Calculated properties

Within r2SCAN, RbS2IO8 [C2/m] is found to have a hole effective mass along b of 3.0 m₀ and a hole effective mass m_h* at 10° from the (001) normal of 29 m₀. CaCu2SiS4 [I-42m] was studied in r2SCAN, where its ab-plane hole mass equals 1.1 m₀ and its effective mass of holes in the c direction equals 0.82 m₀. Cs3Sb2(NO3)3F6 [C2/c] was studied in r2SCAN, where its hole effective mass m_h* at 4° from [001] equals 2.5 m₀ and its m* of holes at 4° from the normal to (100) equals 29 m₀. Within r²SCAN+rVV10, CuN4H12I4 [C2/m] is found to have a hole effective mass along b of 2.4 m₀, a m* of holes at 12° from the normal to (100) of 2.4 m₀ and a hole effective mass m_h* at 12° from [001] of 5.2 m₀. Within r²SCAN+rVV10, C12H9Cl3N2Sn [P-1] is found to have a m* of holes at 5° from the normal to (100) of 2.2 m₀ and an effective hole mass 5° away from the [011] direction of 2.5 m₀. YInTeO6 [P312] was studied in r2SCAN, where its ab-plane hole mass equals 8.7 m₀ and its effective mass of holes in the c direction equals 4.9 m₀. Within r²SCAN+rVV10, BeGeBr4 [Cmcm] is found to have a hole effective mass along [100] of 0.31 m₀, an effective mass of holes in the c direction of 8.8 m₀ and a hole effective mass along b of 11 m₀. Within r²SCAN+rVV10, Rb3SmTm2Te6 [C2/m] is found to have a hole effective mass along [100] of 0.37 m₀, a hole effective mass along b of 0.37 m₀ and an effective mass of holes along c* of 2.6 m₀.